Computed values

At the LDA level, Ti3Ru3IrRh2Al3 [Imm2] (remark: doubtful: it includes the strain energy of another functional's geometry) shows a mixing energy relative to TiRuRhAl and TiRuIrAl in the F-43m structure of 0.463 meV/atom.